{"compound": "Zr6ON", "space_group": "R32", "system": "(10-10) surface, ending in Zr6ON over Zr6ON", "method": "DFT (r2SCAN)", "surface energy per unit area [J m⁻²]": 2.00}
{"compound": "BrNPa", "space_group": "R-3m, No. 166", "method": "r2SCAN+rVV10", "calculated monolayer band gap [eV]": 0.50, "calculated lowest single-layer direct bandgap [eV]": 0.54, "calculated monolayer band gap with spin-orbit coupling [eV]": 0.40}
{"compound": "Sc3P2", "space_group": "Pnma", "system": "neutral Sc vacancy, site 4c at 0.36 0.25 0.93, Sc-rich", "method": "DFT (r2SCAN)", "formation energy of the unrelaxed defect [eV]": 2.54}
{"compound": "BiUS4", "space_group": "P2/m", "method": "hybrid DFT (HSE06)", "calculated monolayer band gap [eV]": 2.25}
{"compound": "Bi2O6ZnZr", "space_group": "R3, No. 146", "system": "Bi(Zn)", "method": "hybrid DFT (HSE06)", "ε(+/-) − Ev [eV]": 3.18, "Ec − ε(+/-) [eV]": 1.08}
{"compound": "monoclinic HfO2", "space_group": "P21/c", "system": "S on O's site next to interstitial F", "method": "DFT (r2SCAN)", "remark": "S_O–F_i can rearrange into a lower defect; the host may rearrange around F_i(0); F_i can rearrange into a lower defect", "pair binding energy for S(O)²⁺ + F(i)⁰ -> (S(O)–F(i))²⁺ (energy cost of separating the pair) [eV]": 2.37}
{"compound": "LaRu2P2", "space_group": "I4/mmm", "system": "(103) surface, ending in Ru over P", "method": "DFT (r2SCAN)", "Ru surface-atom displacement along the outward normal, referenced to the slab center [Å]": -0.18}
{"compound": "MnVSe4", "space_group": "P2/m", "method": "r2SCAN+rVV10", "net moment μ_net of the free-standing layer [μB per formula unit]": 4.18, "single-layer thickness (outermost atoms, center to center) [Å]": 2.97, "bulk interlayer spacing [Å]": 5.83, "closest atomic contact between neighboring layers [Å]": 3.56}
{"compound": "Te0.867S0.133", "space_group": "P3121", "system": "random alloy", "method": "r2SCAN+rVV10", "formation energy [eV per atom]": 0.02}
{"compound": "švenekite (As2CaH4O8)", "system": "(01-1) surface plane, terminated by H (out of HO) over O (out of HO), O, a half layer of H, As, H (out of HO), O, O (out of HO) and O, from the bulk band edges", "method": "hybrid DFT (HSE06)", "EA [eV]": 2.28}
{"compound": "C16H14N4O6", "space_group": "P21/c, No. 14", "system": "self-trapped hole (STH)", "method": "r2SCAN+rVV10", "trapping energy [eV]": 0.54, "height of the level above the top of the valence band [eV]": 1.12, "lattice distortion energy [eV]": 0.58, "hopping barrier [eV]": 0.54}
{"compound": "SSe (001) surface", "space_group": "P1, No. 1", "system": "terminated by a half layer of Se over S, S, Se and Se, from the bulk band edges", "method": "hybrid DFT (HSE06)", "VBM depth below vacuum [eV]": 5.61}
{"compound": "YSc3O6", "space_group": "P21/m", "system": "Mg on Y's site, in the growth that favours it most", "method": "r2SCAN with HSE06 band edges", "E_f(q = +1, EF = E_VBM) [eV]": 1.66, "E_f(q = 0, EF = E_VBM) [eV]": 2.09, "E_f(q = -1, EF = E_VBM) [eV]": 2.84}
{"compound": "F4Sn", "space_group": "I4/mmm, No. 139", "system": "Sb(Sn)", "method": "r2SCAN+rVV10 with HSE06 band edges", "ε(+/0) − Ev [eV]": 4.53, "Ec − ε(+/0) [eV]": 1.14, "ε(0/-) − Ev [eV]": 4.84, "Ec − ε(0/-) [eV]": 0.83}
{"compound": "N2WZn", "space_group": "P63/mmc, No. 194", "system": "W(i), in equilibrium with the phases into which the crystal would decompose", "method": "r2SCAN with HSE06 band edges", "remark": "further charges may be stable", "E_f(q = +2, EF = E_VBM) [eV]": 8.20, "E_f(q = +1, EF = E_VBM) [eV]": 8.75, "E_f(q = 0, EF = E_VBM) [eV]": 9.55}
{"compound": "cubic F3Fe (100) surface", "space_group": "Pm-3m, No. 221", "system": "terminated by a half layer of F over FeF2, from the bulk band edges", "method": "r2SCAN+U", "EA [eV]": 6.53}